Simulation summary

* AlN(10-10) with a single OH on each outermost Al and a single H on each outermost N, recoil ejection of Al from the surface, 24.74 eV primary knock-on atom Al, 3.09 Å deeper than the outermost atom, 4 Al–N bonds to the slab, directed along the normal toward vacuum, 0.93 nm² cell, 0 K, one simulation: r2SCAN molecular dynamics normal kinetic energy of the Al atom at 97.39 fs 1.31 eV, normal kinetic energy of the Al atom at 113.34 fs 1.15 eV